Within a photovoltaic cell's simulation (drift-diffusion, with HSE06's gap and AMSET on r2SCAN's bands), Mg2ZnP2 (space group Ibca) (light: 638, lifetime: 1, gap: HSE06, bands: semilocal) is found to have a laser power converter efficiency at a wavelength of 638 nm of 2.4 %, a Voc (638 nm laser) of 1.24 V, a short-circuit current per unit incident power under 638 nm laser illumination of 36 mA/W and a FF (laser, λ = 638 nm) of 54 %.
Within a photovoltaic cell's simulation (drift-diffusion, with HSE06's gap and AMSET on r2SCAN's bands), InAsSe (space group Pnma, no. 62) is found to have a laser power converter efficiency at a wavelength of 638 nm of 32.1 %, a FF (laser, λ = 638 nm) of 80 %, a short-circuit current per unit incident power under 638 nm laser illumination of 510 mA/W and a Voc (638 nm laser) of 0.79 V.
Ga₂AlTe₃ (space group C2/m, no. 12) was studied in a photovoltaic cell's simulation (drift-diffusion, with HSE06's gap and AMSET on r2SCAN's bands), where its laser power converter efficiency at a wavelength of 638 nm equals 28.54 %, its FF (laser, λ = 638 nm) equals 67 %, its short-circuit current per unit incident power under 638 nm laser illumination equals 333 mA/W and its Voc (638 nm laser) equals 1.29 V.
Within a photovoltaic cell's simulation (drift-diffusion, with HSE06's gap and AMSET on r2SCAN's bands), LaGaTe₂ (space group P2₁/m, no. 11) is found to have a laser power converter efficiency at a wavelength of 638 nm of 44.71 %, a FF (laser, λ = 638 nm) of 84 %, a short-circuit current per unit incident power under 638 nm laser illumination of 493 mA/W and a Voc (638 nm laser) of 1.08 V.
Within a photovoltaic cell's simulation (drift-diffusion, with HSE06's gap and AMSET on r2SCAN's bands), half-Heusler ZrPdSn is found to have a laser power converter efficiency at a wavelength of 638 nm of 5.85 %, a FF (laser, λ = 638 nm) of 55 %, a short-circuit current per unit incident power under 638 nm laser illumination of 515 mA/W and a Voc (638 nm laser) of 0.21 V.
CaPbTe₂ (space group R3̄m, no. 166) (light: 638, lifetime: 1, gap: HSE06, bands: semilocal) was studied in a photovoltaic cell's simulation (drift-diffusion, with HSE06's gap and AMSET on r2SCAN's bands), where its laser power converter efficiency at a wavelength of 638 nm equals 32.43 %, its Voc (638 nm laser) equals 0.83 V, its short-circuit current per unit incident power under 638 nm laser illumination equals 486 mA/W and its FF (laser, λ = 638 nm) equals 81 %.
ordered In₀.₇₅Al₀.₂₅P (space group P4̄3m, no. 215) was studied in a photovoltaic cell's simulation (drift-diffusion, with HSE06's gap and AMSET on r2SCAN's bands), where its laser power converter efficiency at a wavelength of 638 nm equals 0.00 %.
Within a photovoltaic cell's simulation (drift-diffusion, with HSE06's gap and AMSET on r2SCAN's bands), chalcopyrite BeSnAs2 (space group I-42d) is found to have a laser power converter efficiency at a wavelength of 638 nm of 29.7 %, a FF (laser, λ = 638 nm) of 78 %, a short-circuit current per unit incident power under 638 nm laser illumination of 507 mA/W and a Voc (638 nm laser) of 0.75 V.
Within a photovoltaic cell's simulation (drift-diffusion, with HSE06's gap and AMSET on r2SCAN's bands), LaSb₃Te₆ (space group P2₁/m, no. 11) is found to have a laser power converter efficiency at a wavelength of 638 nm of 9.31 %, a FF (laser, λ = 638 nm) of 62 %, a short-circuit current per unit incident power under 638 nm laser illumination of 514 mA/W and a Voc (638 nm laser) of 0.29 V.
Within a photovoltaic cell's simulation (drift-diffusion, with HSE06's gap and AMSET on r2SCAN's bands), PdSe (space group P42/mbc) is found to have a laser power converter efficiency at a wavelength of 638 nm of 18.3 %, a FF (laser, λ = 638 nm) of 73 %, a short-circuit current per unit incident power under 638 nm laser illumination of 515 mA/W and a Voc (638 nm laser) of 0.49 V.
ordered InTe₀.₅Se₀.₅ (space group P6̄m2, no. 187) was studied in a photovoltaic cell's simulation (drift-diffusion, with HSE06's gap and AMSET on r2SCAN's bands), where its laser power converter efficiency at a wavelength of 638 nm equals 6.88 %, its FF (laser, λ = 638 nm) equals 59 %, its short-circuit current per unit incident power under 638 nm laser illumination equals 466 mA/W and its Voc (638 nm laser) equals 0.25 V.
Within a photovoltaic cell's simulation (drift-diffusion, with HSE06's gap and AMSET on r2SCAN's bands), TlYTe₄ (space group P4/nbm, no. 125) is found to have a laser power converter efficiency at a wavelength of 638 nm of 1.22 %, a FF (laser, λ = 638 nm) of 36 %, a short-circuit current per unit incident power under 638 nm laser illumination of 506 mA/W and a Voc (638 nm laser) of 0.07 V.